First-principles data

We ran DFT (PBEsol) on Al4PSb3 in I-42m and found that its volume is 27 Å³/atom.
When the (11-20) surface plane of trigonal Hf₂TiCN₂ in #156 (9.5 Å thin film) is calculated with rev-vdW-DF2 (remark: doubtful: it includes the strain energy of another functional's geometry), the surface energy is 3.4 J/m2.
We ran AM05 on a neutral Ga-site vacancy (VGa) in rhombohedral gallium phosphide (GaP) in #166 (28-atom cell, Ga-rich growth conditions) (remark: doubtful: it includes the strain energy of another functional's geometry) and found that its formation energy is 2.7 eV.
When monoclinic CaLaCu₄Ge₄ in #12 is calculated with PET-OMAD-S (machine-learned potential), the shear modulus (Hill average) is 41.58 GPa and the Young's modulus (Hill average) is 107.7 GPa.
We ran PET-OMAD-S (machine-learned potential) on Sn-site In (InSn) (6-fold site) in trigonal Pd₂AuSn₂ in #156 (site fraction 1/12) and found that its substitution energy is 0.0 eV.
We ran PBE+D3(BJ) on monoclinic TiVSe₂Te₂ in #6 and found that its magnetic moment is 0.2 μB/atom.
When a sheet of PbC2O4 in P-1 (1 layer) is calculated with DFT-LDA, the electron affinity is 3.3 eV.
When hexagonal WSTe in #186 is calculated with LDA (VWN), the theoretical smallest direct gap is 1.429 eV.